ordered ScIn₀.₅Al₀.₅O₃ [R3] by MACE-MPA-0 (machine-learned potential) -> atomic volume 11.4 A^3/atom
ordered Hf₀.₂₅Zr₀.₇₅O₂ [I4̄2m], biaxially strained by -1.5% in the (110) plane by GGA-PBEsol -> lattice strain perpendicular to the (110) planes 1.214 %
InAlO₃ [Imma] by GLLB-SC -> computed direct band gap 3.711 eV
ScAl₃C₃ [P6₃/mmc] by r2SCAN meta-GGA (remark: without LO-TO splitting) -> ω_max(Γ) 837 cm⁻¹